formula	system	method	remark	result
amorphous gallium zinc oxide with an atomic Ga:Zn ratio of 2:1	Zn atom (bonded to 4 O; 3.13 Å from the defect) at interstitial H (charge -1; as a hydroxyl; nearest metals Ga at 2.4 Å, Ga at 2.6 Å, Ga at 2.9 Å, Zn at 3.0 Å and Ga at 3.1 Å)	r2SCAN	such values missed their lab check; a learned potential made the glass; metals trap two of the electrons	quadrupole coupling C_Q of ⁶⁷Zn 35.8 MHz; field-gradient asymmetry η 0.25
amorphous indium zinc oxide with an atomic In:Zn ratio of 2:1	Zn atom (bonded to 4 O; 3.52 Å from the defect) at an O vacancy holding two H (charge +2; as one H on metal and a hydroxyl; the missing O was bonded to 4 In; nearest metals In at 1.9 Å, In at 2.4 Å, In at 2.5 Å, In at 2.9 Å and Zn at 3.5 Å)	HSE06 on r2SCAN geometries	such values missed their lab check; a learned potential made the glass	quadrupole coupling C_Q of ⁶⁷Zn 10.5 MHz
a-In–Ga–Zn–O with cation ratio In:Ga:Zn = 1:3:6	Zn atom (bonded to 5 O at 1.97 to 2.40 Å), defect-free, quenched sample 5	LAK on r2SCAN geometries	such values missed their lab check; a learned potential made the glass	quadrupole coupling C_Q of ⁶⁷Zn 12.7 MHz
a-In–Ga–Zn–O with cation ratio In:Ga:Zn = 3:1:2	Zn atom (bonded to 4 O; 2.20 Å from the defect) at an O vacancy (charge +2; the missing O was bonded to 1 In, 2 Ga and 1 Zn; nearest metals Zn at 2.2 Å, Ga at 2.3 Å, Ga at 2.4 Å, In at 2.5 Å and Zn at 3.4 Å)	r2SCAN	such values missed their lab check; a learned potential made the glass	quadrupole coupling C_Q of ⁶⁷Zn 34.9 MHz; field-gradient asymmetry η 0.76
a-In–Ga–Zn–O with cation ratio In:Ga:Zn = 1:1:4	Zn atom (bonded to 5 O; to 4 O without the defect; 2.53 Å from the defect) at interstitial H (charge +1; as a hydroxyl; nearest metals Zn at 2.4 Å, Zn at 2.4 Å, Zn at 2.5 Å, Zn at 2.7 Å and In at 2.7 Å)	r2SCAN	such values missed their lab check; a learned potential made the glass	quadrupole coupling C_Q of ⁶⁷Zn 18.6 MHz; field-gradient asymmetry η 0.79
amorphous In-Zn oxide (In:Zn = 1:1)	Zn atom (bonded to 4 O; to 5 O without the defect; 2.54 Å from the defect) at an O vacancy (charge +2; the missing O was bonded to 2 In and 2 Zn; nearest metals Zn at 2.1 Å, In at 2.3 Å, Zn at 2.5 Å, In at 3.0 Å and In at 3.6 Å)	LAK on r2SCAN geometries	such values missed their lab check; a learned potential made the glass; includes a lasting rearrangement of the glass	quadrupole coupling C_Q of ⁶⁷Zn 18.9 MHz
amorphous indium zinc oxide with an atomic In:Zn ratio of 1:3	Zn atom (with a share of the trapped electrons; neighbours O at 1.94 and 2.10 Å; H at 1.89 Å; nearest metal Zn at 2.47 Å; 1.53 Å from the defect) at an O vacancy holding one H (charge -1; as H on metal; the missing O was bonded to 1 In and 3 Zn; nearest metals Zn at 1.5 Å, Zn at 1.9 Å, In at 2.2 Å, Zn at 2.7 Å and Zn at 2.9 Å)	HSE06 on r2SCAN geometries	such values missed their lab check; a learned potential made the glass; it may ionize in a larger cell; metals trap two of the electrons, and in HSE06 such forms are almost never as stable as charge +1	quadrupole coupling C_Q of ⁶⁷Zn -25.7 MHz; field-gradient asymmetry η 0.60
amorphous gallium zinc oxide with an atomic Ga:Zn ratio of 1:2	Zn atom (bonded to 4 O; 3.68 Å from the defect) at an O vacancy (charge 0; the missing O was bonded to 2 Ga and 1 Zn; nearest metals Zn at 1.5 Å, Ga at 1.9 Å, Ga at 2.4 Å, Ga at 2.9 Å and Zn at 3.2 Å)	r2SCAN	such values missed their lab check; a learned potential made the glass; includes a lasting rearrangement of the glass	quadrupole coupling C_Q of ⁶⁷Zn 33.4 MHz; field-gradient asymmetry η 0.70
amorphous indium zinc oxide with an atomic In:Zn ratio of 1:5	Zn atom (bonded to 4 O; 3.12 Å from the defect) at interstitial H (charge -1; as a hydroxyl; nearest metals Zn at 2.4 Å, Zn at 2.4 Å, Zn at 2.5 Å, Zn at 2.6 Å and Zn at 2.6 Å)	LAK on r2SCAN geometries	such values missed their lab check; a learned potential made the glass; it may ionize in a larger cell; metals trap two of the electrons, and in HSE06 such forms are almost never as stable as charge +1; includes a lasting rearrangement of the glass	quadrupole coupling C_Q of ⁶⁷Zn -13.4 MHz
amorphous InGaZnO4 (a-InGaZnO4)	Zn atom (bonded to 3 O; to 4 O without the defect; 2.16 Å from the defect) at an O vacancy with one H 4.0 Å away (charge -1; as H on metal; the missing O was bonded to 1 In, 1 Ga and 1 Zn; the metals nearest to the vacant site are Ga at 1.4 Å, In at 1.7 Å, Zn at 2.2 Å, Zn at 3.3 Å and In at 3.5 Å)	HSE06 on r2SCAN geometries	such values missed their lab check; a learned potential made the glass; metals trap two of the electrons, and in HSE06 such forms are almost never as stable as charge +1	quadrupole coupling C_Q of ⁶⁷Zn 51.0 MHz
amorphous Ga-Zn oxide (Ga:Zn = 1:5)	Zn atom (bonded to 4 O; 3.69 Å from the defect) at an O vacancy (charge 0; the missing O was bonded to 1 Ga and 3 Zn; nearest metals Ga at 1.4 Å, Zn at 1.7 Å, Zn at 2.0 Å, Zn at 2.3 Å and Zn at 3.4 Å)	r2SCAN	such values missed their lab check; a learned potential made the glass	quadrupole coupling C_Q of ⁶⁷Zn 21.6 MHz; field-gradient asymmetry η 0.38
amorphous Ga-Zn oxide (Ga:Zn = 1:1)	Zn atom (bonded to 4 O at 1.90 to 2.04 Å), defect-free, quenched sample 4	r2SCAN with semicore states	such values missed their lab check; a learned potential made the glass	quadrupole coupling C_Q of ⁶⁷Zn 23.5 MHz